Simulation summary

Q: What does RPBE, Reuss's bound, as under hydrostatic pressure give for ZnSO4·7H2O (P212121)?
A: The bulk modulus is 14 GPa.